Computed values

ZrTiSe2Te2, sheet by r2SCAN -> calculated electronic band gap 0.00 eV
cubic Co-Ru compound CoRu (space group Pm3̄m, #221) by PET-OMat-S (machine-learned potential) (remark: without LO-TO splitting) -> ω_max(Γ) 187 1/cm